DFT results

Pb2BeF6 (P-3m1); HSE06; calculated direct gap E_g^dir: 6.43 eV; mass per unit volume: 7.97 g cm⁻³; E_hull (compound itself excluded from the hull): 168 meV atom⁻¹
Li2ZnGeO4 (I-4); HSE06; magnetization M: 0.00 Bohr magnetons per atom
cubic MnCoRhSb (#216); r²SCAN; mass per unit volume: 9.58 g cm⁻³; atomization energy per atom: 4.31 eV per atom; Fermi-level density of states: 0.19 per eV per atom
orthorhombic Ce3B10C4 (#38); r²SCAN; calculated energy band gap: 0.00 eV
tetragonal RbAu2As (#141); HSEsol; magnetization M: 0.00 Bohr magnetons per atom
rhombohedral Ti3Fe2Sb2 (#160); r²SCAN; ΔE_f: -0.25 eV per atom
hexagonal Lu5Ir3B (#193); r²SCAN; magnetization M: 0.05 Bohr magnetons per atom
CuBeAs (F-43m); r²SCAN; atomic volume: 14.2 Å^3/atom
rhombohedral NaYSe2 (#166); r²SCAN; shear modulus: 28 GPa; elastic modulus (E): 69 GPa
cubic perovskite AgMgF3; r²SCAN+rVV10; mass per unit volume: 5.33 g cm⁻³; E_hull (compound itself excluded from the hull): 16 meV atom⁻¹; atomization energy per atom: 4.31 eV per atom
orthorhombic Cs2LiAsO4 (#36); HSE06; calculated energy band gap: 5.82 eV
MgMn2P2 (P-3m1); HSE06+D3; maximum on-site magnetic moment: 4.05 Bohr magnetons; μ_0M: 0.00 T